DFT results

We ran AMSET without the carriers' screening of phonons (r²SCAN's bands fitted to HSE06's, with spin-orbit coupling) on BiInS3 [Pnma] (temperature: 600, bands: hse06, carriers: holes, doping: 19) and found that its S (AMSET, p = 10¹⁹ cm⁻³, T = 600 K) is 530 uV/K, its AMSET power factor S²σ at optimal hole doping at 600 K is 5.7 μW/(cm K²), its AMSET best-axis power factor S²σ at optimal hole doping at 600 K is 8.0 μW/(cm K²), its p-type power factor anisotropy at 600 K (AMSET, best-axis peak over worst-axis value at the same doping) is 1.7 and its figure of merit zT at 600 K and optimal hole doping, using an assumed value of κ_l is 0.29.
We ran AMSET without the carriers' screening of phonons (r²SCAN's bands fitted to HSE06's, with spin-orbit coupling) on ZnIn2Te4 [I-4] (temperature: 600, bands: hse06, carriers: holes, doping: 19) and found that its S (AMSET, p = 10¹⁹ cm⁻³, T = 600 K) is 373 uV/K, its AMSET power factor S²σ at optimal hole doping at 600 K is 13.3 μW/(cm K²), its AMSET best-axis power factor S²σ at optimal hole doping at 600 K is 13.4 μW/(cm K²), its p-type power factor anisotropy at 600 K (AMSET, best-axis peak over worst-axis value at the same doping) is 1.0 and its figure of merit zT at 600 K and optimal hole doping, using an assumed value of κ_l is 0.55.
When orthorhombic ordered ZnTe₀.₂₅S₀.₇₅ [Pmn2₁, No. 31] (temperature: 600, bands: hse06, carriers: holes, doping: 19) is calculated with AMSET without the carriers' screening of phonons (r²SCAN's bands fitted to HSE06's, without spin-orbit coupling), the S (AMSET, p = 10¹⁹ cm⁻³, T = 600 K) is 412 uV/K, the AMSET power factor S²σ at optimal hole doping at 600 K is 8.6 μW/(cm K²), the AMSET best-axis power factor S²σ at optimal hole doping at 600 K is 11.1 μW/(cm K²), the p-type power factor anisotropy at 600 K (AMSET, best-axis peak over worst-axis value at the same doping) is 1.6 and the figure of merit zT at 600 K and optimal hole doping, using an assumed value of κ_l is 0.34.
We ran AMSET without the carriers' screening of phonons (r²SCAN's bands fitted to HSE06's, with spin-orbit coupling) on tetragonal CuGaGeTe₄ [I-4, No. 82] and found that its S (AMSET, p = 10¹⁹ cm⁻³, T = 600 K) is 351 uV/K and its 1/τ_POP (holes, pure crystal, 600 K) is 31.2 per ps.